In2O3 (amorphous), In atom (bonded to 6 O; 3.42 Å from the defect) at interstitial H (charge +1; as a hydroxyl; nearest metals In at 2.6 Å, In at 2.7 Å, In at 3.1 Å, In at 3.3 Å and In at 3.4 Å) | HSE06 on r2SCAN geometries (remark: such values missed their lab check, which had only other elements; a learned potential made the glass; includes a lasting rearrangement of the glass) | C_Q (e²qQ/h) of ¹¹⁵In 136 MHz
amorphous In-Ga-Zn oxide (In:Ga:Zn = 10:1:1), In atom (bonded to 4 O and 1 H; to 5 O without the defect; 1.94 Å from the defect) at an O vacancy holding one H (charge -1; as H on metal; the missing O was bonded to 4 In; nearest metals In at 2.0 Å, In at 2.4 Å, Zn at 2.6 Å, In at 2.8 Å and In at 2.8 Å) | HSE06 on r2SCAN geometries (remark: such values missed their lab check, which had only other elements; a learned potential made the glass; it may ionize in a larger cell; metals trap two of the electrons, and in HSE06 such forms are almost never as stable as charge +1; includes a lasting rearrangement of the glass) | C_Q (e²qQ/h) of ¹¹⁵In 347 MHz
amorphous In-Zn oxide (In:Zn = 5:1), In atom (bonded to 6 O at 2.02 to 2.46 Å), defect-free, quenched sample 3 | LAK on r2SCAN geometries (remark: such values missed their lab check, which had only other elements; a learned potential made the glass) | C_Q (e²qQ/h) of ¹¹⁵In 330 MHz
In-Ga-Zn oxide (amorphous, 2:1:3 metal atomic ratio), In atom (bonded to 5 O; to 6 O without the defect; 2.35 Å from the defect) at an O vacancy holding one H (charge -1; as H on metal; the missing O was bonded to 2 In and 1 Ga; nearest metals Ga at 2.0 Å, In at 2.4 Å, In at 2.4 Å, Zn at 3.1 Å and Ga at 3.1 Å) | LAK on r2SCAN geometries (remark: such values missed their lab check, which had only other elements; a learned potential made the glass; it may ionize in a larger cell; metals trap two of the electrons, and in HSE06 such forms are almost never as stable as charge +1; includes a lasting rearrangement of the glass) | C_Q (e²qQ/h) of ¹¹⁵In -222 MHz